| Formula | Case | Theory | Remark | Result |
|---|---|---|---|---|
| V_C near the nitrided SiO₂/4H-SiC interface on the polar faces | 1.3 Å into the 4H-SiC from interface 1, the Si face, (0001), of 4H-SiC against nitrided SiO2, at a site bonded to 4 Si | DFT-HSE06 | one site in one model; the defect moves or rebonds away from this site | net spin magnetic moment in charge state +2 0.00 μ_B; shortest Si-Si distance across the vacancy in charge state +2 3.07 Å |
| an O vacancy with added Cl near the interface of amorphous HfO2 on amorphous SiO2 | 2.7 Å into the amorphous HfO2 from interface 1 | DFT-HSE06 | one site in one model | net spin magnetic moment in charge state +2 1 μ_B; Cl–Hf bond length, the shortest bond of the Cl atom, in charge state +2 2.533 Å; IAO charge on the chlorine atom (q = +2) -0.15 e; largest Hirshfeld-projected spin on any one atom, an O atom, charge state +2 0.66 μ_B |